1. CoRuAl2 (P4/mmm), 1 + 1 superlattice: LDA formation energy -0.66 eV per atom
2. MgTe (F-43m): PBEsol Poisson's ratio (Hill average) 0.355, longitudinal speed of sound in a polycrystal 3.704 km/s, transverse speed of sound in a polycrystal 1.757 km/s, elastic Debye temperature 182.8 K
3. face-centered cubic Pb: PBEsol (remark: doubtful) mean Grüneisen parameter at 300 K 2.348 [lab value: Grüneisen parameter 2.73 (298 K, from thermal expansion data)]
4. cubic Cs2GeCl6 (#225): PBEsol calculated smallest direct gap 2.177 eV